DFT results

- Nb4NiSi (P4/mcc), (310) surface, no spin: r²SCAN surface energy per unit area 2.8 J m-2
- Ga15PN16 (Im-3m), (111) surface: r²SCAN (remark: perhaps lowered by a distortion) surface energy per unit area 0.6 J m-2
- Cs4KBi4 (C2/m, no. 12), (100) surface plane: r²SCAN+rVV10 surface energy per unit area 0.2 J m-2
- CaNd5In3 (P-62m, no. 189), (10-11) surface plane: r²SCAN surface energy per unit area 1.0 J m-2
- A15 Nb3Ir, (211) surface plane: r²SCAN+rVV10 surface energy per unit area 3.1 J m-2
- PdGeSb (P2_1/c, no. 14), (10-1) surface plane: RPBE surface energy per unit area 0.5 J m-2
- MgGa2GeN4 (Pmn2_1, no. 31), (210) surface plane: r²SCAN+rVV10 surface energy per unit area 2.1 J m-2
- BaPb7Ti12O32 (Cm), (001) surface: r²SCAN+rVV10 surface energy per unit area 0.3 J m-2
- CdBeSi2N4 (I-4, no. 82), (100) surface plane: r²SCAN surface energy per unit area 2.3 J m-2
- Li4Cu3Ni3Te2O16 (R32, no. 155), (10-11) surface plane: r²SCAN surface energy per unit area 1.0 J m-2
- LiTi2Ir3 (P-3m1, no. 164), (10-12) surface plane: r²SCAN surface energy per unit area 2.6 J m-2
- HoMgNi (P-62m, no. 189), (21-30) surface plane, treated as non-magnetic: GGA-PBEsol surface energy per unit area 1.2 J m-2